First-principles data

Crystal & Symmetry & System & Functional & Remark & Result & lab value \\
\hline
In7P4As3 & R3m & R3m order with 29% unlike pairs & r²SCAN+rVV10 & - & calculated minimum vertical band gap 0.477 eV & - \\
CuLaLiPd & R3m & - & r²SCAN & - & length of lattice vector a 4.342 Å; cell length c 14.79 Å; ρ 6.516 g/cm3; mean nearest-neighbour distance 2.672 Å; distance from lithium to the closest atom in its first coordination shell 2.567 Å; maximum first-shell Li–neighbour separation r_max 2.569 Å & - \\
coesite (SiO2) & C2/c & +2% biaxial strain in the (100) plane & LDA & - & calculated bandgap energy 5.48 eV & unstrained SiO2 (phase not stated): band gap = 9.0 eV (indirect) \\
MnCo4Ga5 & P4/mmm & - & PET-OMat-S (machine-learned potential) & - & elastic stiffness coefficient c44 93.75 GPa; polycrystalline Poisson's ratio ν (Hill average) 0.316; longitudinal sound speed in the polycrystalline material 5.222 km/s; polycrystalline transverse sound velocity 2.711 km/s; Debye temperature from elastic constants 391.5 K & - \\
C2H6N10S2 & P-1 & at 1.5 GPa & rVV10 & - & wavenumber of the lowest-lying optical phonon at the Brillouin zone centre (negative if imaginary) 101.0 cm-1 & - \\
Al2MnV & P4/mmm & - & SevenNet-0 (machine-learned potential) & - & polycrystalline shear modulus in the Voigt-Reuss-Hill approximation 36.94 GPa; Young's modulus (Voigt–Reuss–Hill average) 100.6 GPa; elastic stiffness coefficient c11 186.1 GPa; elastic stiffness coefficient c12 90.33 GPa; elastic stiffness coefficient c13 105.9 GPa; elastic stiffness coefficient c33 128.0 GPa & - \\
AgCo & R-3m & +1.6% biaxial strain in the (0001) plane & GGA-PBEsol & - & orbital moment of the most magnetic element 0.103 μ_B; strain energy 6.883 meV/atom; mean biaxial stress (tension positive) 4.905 GPa & - \\
Pb7SiC4 & P3m1 & at 4 GPa & r²SCAN+rVV10 & - & ΔV/V_0 -7.418 % & - \\
Nb2NiTaW4 & C2/m & -3% biaxial strain in the (001) plane & GGA-PBEsol & - & volume per atom 15.3 Å^3/atom & - \\
Co2FeNi2Pt & P4mm & - & PBEsol+DMFT & - & long-time d-shell moment in the paramagnet (maximum over sites) 2.361 μ_B; maximum instantaneous local moment of a d shell 2.678 μ_B & - \\
C2Cr2N3V3 & R3m & - & r²SCAN & doubtful & total magnetic moment per atom 0.43 μB per atom & - \\
CaF6Rh & R-3 & - & r²SCAN & doubtful & cell length c 14.71 Å & - \\
ordered Sn0.2Ge0.8Te & Cm & - & CHGNet 0.3.0 (machine-learned potential) & doubtful & volume per atom 28.2 Å^3/atom & - \\
C2N4O4S3 & C2/c & -3% biaxial strain in the (001) plane & DD-r²SCANH & - & calculated bandgap energy 3.87 eV & - \\
SrIrAlO6 & P-31c & - & r²SCAN & - & volume per atom 13.3 Å^3/atom & - \\
ordered SnS0.75Te0.25 & Amm2 & -0.8% biaxial strain in the (100) plane & AM05 & - & volume per atom 26.0 Å^3/atom & - \\